HSE06-D3(BJ)//r²SCAN+rVV10 gives the ligand transfer F* + AlCl(CH3)2 → CH3* + AlFCl(CH3), which hands CH3 to a top Y atom (originally bonded to 3 O and 3 F) on fluorinated (111)-oriented slab of bixbyite Y₂O₃ with 3.1 × 10¹⁴ fluorine atoms per cm² (in-plane supercell area: 1.94 nm2) (remark: r2SCAN+rVV10 missed its lab check on barriers; no saddle was found; the ligand ends on another atom; the reagent may bind far more strongly at the surface's O) a forward activation barrier starting from the adsorbed reactant of 3.37 eV.

HSE06-D3(BJ)//r²SCAN+rVV10 predicts that the etch step (*O)2SiF2 + CF3(g) → (*O)SiF2• + *OCF3 (CF3• breaking the Si-O back bond, from the O side; once the site has reacted with 1 HF) on α-cristobalite SiO₂(101) with a surface fluorine density of 4.9 nm⁻² (lateral cell size: 1.63 nm²) (remark: this method missed its lab check on barriers; a lower path may exist; other bonds change too; semilocal DFT tends to lower or remove radicals' barriers) has an E(TS) − E(adsorbed reactants) of 3.02 eV, an E_TS (relative to separated reactants) of 2.88 eV, an E_a (reverse) of 2.81 eV and an overall energy barrier (largest rise from any state to a later one) of 3.02 eV.